- trigonal TlLuTe2 (P-3m1, #164): r²SCAN+rVV10 magnetic moment 0.00 μ_B/atom
- monoclinic AcAsO3 (P21/m, #11): DFT (r2SCAN) magnetic moment 0.00 μ_B/atom
- orthorhombic MnOBr (Pmmn, #59): r²SCAN+rVV10 magnetic moment 1.33 μ_B/atom
- cubic Zr2CoNi (Fm-3m, #225): DFT (r2SCAN) magnetic moment 0.04 μ_B/atom